crystal & space group & system & functional & computed bandgap [eV] \\
\hline
Al3PAsSb & C2221 & (110) surface, 11.0 Å film & TASK & 0.39 \\
K2Pb2Ge2O7 & P-3 & (10-10) surface, 10.0 Å film & DFT (PBEsol) & 2.48 \\
Sc2In2GaN5 & C2/m & (100) surface, 4.6 Å film & DFT (PBEsol) & 0.00 \\
Ag$_{2}$Al & C2/m & (100) facet, thickness t = 19.8 Å & DFT (PBEsol) & 0.00 \\